{"compound": "fluorine interstitial defect in amorphous In-Ga-Zn oxide of metal composition In:Ga:Zn = 5:1:3", "system": "at a site where it rests at charge -1 as a fluoride ion, with F bonded to In at 2.12 Å, Zn at 2.12 Å, Fermi level at the conduction band minimum, against ½F2", "method": "HISS", "remark": "a learned potential made the glass; not checked against measurements; one site in one model", "energy of formation for charge state -1 [eV]": -4.06}
{"compound": "aqueous cleavage of the Si-O bond of Si(OH)2-O in the ring Si(OH)2O(SiH2O)3 (a cluster model of SiO2) by F⁻", "system": "3 further explicit waters, etchant at 1 mol/L, associative path", "method": "ωB97M-V/C-PCM//B3LYP-D4", "remark": "this method missed its lab check; the change with temperature is unreliable", "per-bond log10 TST rate (rate in s⁻¹) for 1 M etchant at T = 80 °C": 3.2}
{"compound": "H-terminated 4H-SiC(000-1) (except at the reaction site)", "system": "reaction CH3* + H* → CH2* + H2(g) (elimination from an adsorbed fragment; the group's H leaves with the other site's H) at two neighbouring top atoms (C-CH3 and C-H), 0.98 nm² cell", "method": "HSE06-D3(BJ)//r2SCAN+rVV10", "remark": "not checked against measurements", "activation energy E_a [eV]": 4.30, "reverse barrier height measured from the adsorbed product state [eV]": 0.18}
{"compound": "amorphous In-Ga-Zn oxide (In:Ga:Zn = 1:3:2)", "system": "Ga atom (bonded to 4 O; 3.66 Å from the defect) at an O vacancy (charge +2; the missing O was bonded to 1 In, 1 Ga and 2 Zn; nearest metals In at 2.4 Å, Zn at 2.5 Å, Zn at 2.8 Å, Ga at 3.0 Å and Ga at 3.3 Å)", "method": "DFT-r2SCAN", "remark": "such values missed their lab check; a learned potential made the glass", "C_Q(⁷¹Ga) [MHz]": 18.7, "electric-field-gradient (EFG) asymmetry η": 0.87}
{"compound": "zinc-blende ZnS(110), with one H2S for each top Zn, a third of them split into SH and H", "system": "surface S atom (bonded to H and Zn, and to Si of the adsorbate; 0.1 Å below the adsorbate-free surface's top heavy atom) beside the adsorbed product of the step S-H* + SiMe3(NMe2) → S-SiMe3* + HNMe2, coverage 0.82 per nm²", "method": "HSE06 ΔSCF on r2SCAN+rVV10 geometries", "remark": "its lab check passed, but had no case like this; the surface is metastable, as it has a lower form; the product may have lower forms", "S 2p3/2 XPS binding energy referred to the vacuum level of the surface before adsorption and calibrated to a single measured peak [eV]": 168.05, "S 2p3/2 binding energy shift relative to the substrate peak [eV]": 1.69}
{"compound": "SiMe3(NEt2) adsorbed on diamond(100)-(2×1), with one H on each dimer atom", "system": "coverage 0.99 per nm², intact", "method": "HSE06-D3//r2SCAN+rVV10", "remark": "not checked against measurements", "energy of adsorption, negative when adsorption is favorable [eV]": -0.61}
{"compound": "gaseous Ru(dmpd)", "system": "name: (2,4-dimethylpentadienyl)ruthenium", "method": "ωB97M-V//ωB97X-D3(BJ)", "Ru 4d contribution to the orbital occupied by the extra electron at the optimized anion geometry [%]": 44, "Ru 5s contribution to the orbital occupied by the extra electron at the optimized anion geometry [%]": 23, "C 2p contribution to the orbital occupied by the extra electron at the optimized anion geometry [%]": 23, "fraction of the relaxed anion's excess-electron orbital outside the occupied free-atom shells [%]": 7, "root-mean-square radius of the excess electron's orbital at the optimized anion geometry [Å]": 2.0}
{"compound": "Li adatom on free-standing O-doped 1H-MoS2 monolayer (one upper-face S replaced by O)", "system": "where it lands from above", "method": "r2SCAN+rVV10", "atoms-in-molecules (AIM) charge on Li [e]": 0.92, "shortest Li-O distance [Å]": 1.85, "shortest Li-Mo distance [Å]": 2.81}
{"compound": "monoclinic Ir4Si5", "space_group": "P21/m", "method": "rev-vdW-DF2", "remark": "not checked against measurements", "ΔG_f(200 °C), harmonic approximation [eV per atom]": -0.625, "ΔG_f(300 °C), harmonic approximation [eV per atom]": -0.625, "ΔG_f(400 °C), harmonic approximation [eV per atom]": -0.624}
{"compound": "non-crystalline Ga2O3", "system": "Ga atom (with a share of the trapped electrons; neighbours O at 1.90, 1.91 and 1.96 Å; nearest metal Ga at 2.49 Å; 1.59 Å from the defect) at an O vacancy holding one H (charge -1; as H on metal; the missing O was bonded to 3 Ga; nearest metals Ga at 1.6 Å, Ga at 1.6 Å, Ga at 2.1 Å, Ga at 3.3 Å and Ga at 3.4 Å)", "method": "HSE06 on r2SCAN geometries", "remark": "such values missed their lab check; a learned potential made the glass; metals trap two of the electrons, and in HSE06 such forms are almost never as stable as charge +1", "C_Q(⁷¹Ga) [MHz]": -29.7, "electric-field-gradient (EFG) asymmetry η": 0.21}
{"compound": "the second transition state in the aqueous cleavage of the Si-N bond of Si(NHSiH3)2F-NHSiH3 (a cluster model of silicon nitride) by F⁻", "system": "3 further explicit waters, etchant at 1 mol/L, associative path; at this point: 2 H transfers", "method": "ωB97M-V/SMD//B3LYP-D4", "Si-N WBO (bond to leaving group)": 0.75, "IAO partial charge of the central Si [e]": 1.77, "IAO partial charge of the leaving nitrogen atom [e]": -1.17}
{"compound": "the gas-phase dissociative ionization e⁻ + EtCHO → CH3CH2CO + H⁺ + 2 e⁻", "system": "parent molecule: propanal", "method": "r2SCAN-D4//ωB97X-D3(BJ)", "thermodynamic energy threshold E_thr at 0 K [eV]": 17.23}
{"compound": "the reaction SiHCl3* → SiCl3* + H* on Si-terminated Mo3Si(110)", "method": "r2SCAN+rVV10//rev-vdW-DF2", "remark": "not checked against measurements", "energy of reaction with all species adsorbed separately [eV]": -0.84}
{"compound": "an N vacancy near the interface of Al2O3 on GaN(0001)", "system": "6.2 Å into the GaN from interface 2, the N face, (000-1), of GaN against Al2O3, total charge +2, reaction: H in the N vacancy → the vacancy + H on a nearby anion", "method": "r2SCAN + harmonic transition-state theory", "remark": "one path at one site in one model; only H's modes are counted; no tunnelling; not checked against measurements", "forward H/D kinetic isotope effect at 125 °C": 1.1, "forward H/D kinetic isotope effect at 400 °C": 1.3}
{"compound": "reactant complex of the gas-phase protolysis Ir(EtCp)(chd) + HCOOH → Ir(HCOO)(chd) + EtCpH", "system": "singlet; EtCpH: 1-ethylcyclopentadiene, chd: 1,3-cyclohexadiene", "method": "r2SCAN-D4//ωB97X-D3(BJ)", "remark": "not checked against measurements", "enthalpy relative to the separated reactants at 298 K [kJ/mol]": -30.8}
{"compound": "ZrF3(OH)(H2O)4(aq) = ZrF3(OH)2(H2O)⁻ + 2 H2O + H⁺", "method": "PBE0-D3(BJ)/SMD//B3LYP-D4 with 12 explicit outer waters", "remark": "the same calculation in ωB97M-V/SMD missed its lab check; the method's mean absolute error on like measurements is 2.2 log units", "−log₁₀ K_a (T = 25 °C)": -0.4}
{"compound": "dried a-SiO2 slab with a free OH coverage of 1.4 nm⁻² and strained Si exposed at the surface", "system": "C atom (bonded to N and 2 C; C-N 1.37 Å, C-C 1.39 to 1.40 Å) of intact adsorbed benzotriazole, coverage 0.69 per nm²", "method": "r2SCAN on r2SCAN+rVV10 geometries", "remark": "one small patch, and a learned potential made the glass; the surface is metastable, as it has a lower form", "ground-state QTAIM charge of C [e]": 0.52, "Q_Bader of C (final state, incl. core-hole charge) [e]": -0.80, "core-hole-induced increase in the adsorbate's Bader electron count (overestimates CT)": 0.10}
{"compound": "orthorhombic RhSi (rhodium silicide)", "space_group": "Pnma", "system": "Co_{Rh}", "method": "DFT-PBEsol", "remark": "not checked against measurements; it's magnetic in only some functionals", "E_f − E_f,min for Co sites, Rh-rich limit bounded by zero native defect formation energy [eV]": 1.04, "E_f − E_f,min for Co sites, Si-rich limit bounded by zero native defect formation energy [eV]": 0.00, "relative formation energy of Co (most stable site = 0) at chemical potentials midway between the two limits [eV]": 0.00}
{"compound": "transition state 2 for aqueous-phase rupture of the Si–O bond by F⁻ in a SiF3-OSi(OSiH3)3 cluster representing SiO2", "system": "3 further explicit waters, etchant at 1 mol/L, associative path; at this point: Si-O forms", "method": "B3LYP-D4/C-PCM", "Si–O distance to the leaving group [Å]": 1.687, "imag. freq. (abs. value) [cm-1]": 81, "Si-O distance (forming bond) [Å]": 3.008, "bond angle between the attacking and departing groups [°]": 77}
{"compound": "regular silicon-silicon bond near the interface of SiO2 on Si(001)", "system": "0.2 Å into the amorphous SiO2 from interface 2, total charge 0, reaction: Si-Si + H2 → Si-H + H-Si", "method": "r2SCAN+rVV10", "remark": "one path at one site in one model; a route with other bond changes is lower; not checked against measurements", "transition-state energy, E_TS, with the bare neutral site and H2 in the gas phase as the energy zero [eV]": 2.61}
{"compound": "t-Hf0.5Zr0.5O2:Lu (P42/nmc) with 6.25% Lu on the cation sublattice and 1.56% charge-compensating V_O on the O sublattice", "system": "clamped to the polar phase's (111) plane at -2% biaxial strain, in its own lowest orientation, one quasi-random Hf15Zr15Lu2O63 cell", "method": "r2SCAN+rVV10", "remark": "not checked against measurements; the tetragonal cell is distorted, and is tetragonal only on average", "minimum pseudocubic lattice parameter [Å]": 5.075, "intermediate-length cell edge in the pseudocubic setting [Å]": 5.076, "max(a_pc, b_pc, c_pc) [Å]": 5.187}
{"compound": "F⁻ + HfH2⁺ ion-pair channel of gas-phase HfH2F under electron impact", "method": "CCSD(T)//ωB97X-D3(BJ)", "remark": "not checked against measurements; a structure keeps a stray imaginary mode", "thermodynamic energy threshold E_thr at 0 K [eV]": 10.79}
{"compound": "anatase (titanium dioxide)", "system": "Ge_{Ti}", "method": "DFT-r2SCAN", "shortest Ge–O separation, defect charge +2 [Å]": 1.80, "magnitude of the Ge displacement from its lattice site for defect charge +2 [Å]": 0.23, "shortest Ge–O separation, defect charge +1 [Å]": 1.86, "magnitude of the Ge displacement from its lattice site for defect charge +1 [Å]": 0.07, "shortest Ge–O separation, defect charge 0 [Å]": 1.89, "magnitude of the Ge displacement from its lattice site for defect charge 0 [Å]": 0.00}
{"compound": "N2_i molecule in a-In-Ga-Zn-O at an In:Ga:Zn atomic ratio of 2:2:1", "system": "at a site beside a void where it rests at charge 0 as an N2 molecule, with N bonded to no metal, and N bonded to no metal, Fermi level at the conduction band minimum, against N2 gas", "method": "DFT-HSE06", "remark": "a learned potential made the glass; not checked against measurements; without dispersion; one site in one model", "energy of formation for charge state 0 [eV]": 0.44}